Simulation summary

When a (110) slab of tetragonal NiCo2Fe3 (No. 123) (8.0 Å film) is calculated with vdW-DF (remark: doubtful: it includes the strain energy of another functional's geometry), the γ_surf is 1.96 J/m2.
When the (11-20) surface of B2NP (P3m1) (8.6 Å film) is calculated with PET-OMat-S (machine-learned potential), the γ_surf is -0.11 J/m2.
We ran SevenNet-l3i5 (machine-learned potential) on the (100) surface of HgSO4 (Pmn21) (16.4 Å film) and found that its γ_surf is 0.21 J/m2.
We ran DFT (PBEsol) on a (001) slab of C49 hafnium disilicide (3.6 Å film) and found that its γ_surf is 1.84 J/m2.
We ran r2SCAN meta-GGA on a (11-20) slab of trigonal Ga2InPAs2 (No. 156) (10.3 Å film) and found that its γ_surf is 0.61 J/m2.
We ran AM05 on a (010) slab of orthorhombic NiPdSi2 (No. 26) (17.8 Å film) (remark: doubtful: it includes the strain energy of another functional's geometry) and found that its γ_surf is 2.05 J/m2.
When a (11-20) slab of rhombohedral GeSiCSn (No. 160) (3.7 Å film) is calculated with DFT (PBEsol), the γ_surf is 0.93 J/m2.
When a (11-20) slab of rhombohedral GaAlAsBi (No. 160) (12.6 Å film) is calculated with PET-OMat-S (machine-learned potential), the γ_surf is 0.32 J/m2.
We ran DFT (PBEsol) on a (010) slab of orthorhombic Sc2LuN3 (No. 71) (9.2 Å film) (remark: doubtful: it includes the strain energy of another functional's geometry) and found that its γ_surf is 1.34 J/m2.
When a (100) slab of trirutile Bi2MgO6 (7.3 Å film) is calculated with DFT (PBEsol), the γ_surf is 1.03 J/m2.
We ran SevenNet-0 (machine-learned potential) on a (111) slab of L12 InAg3 (14.7 Å film) and found that its γ_surf is 0.56 J/m2.
We ran r2SCAN meta-GGA on a (010) slab of monoclinic Cu2Pt (No. 11) (4.1 Å film) and found that its γ_surf is 1.97 J/m2.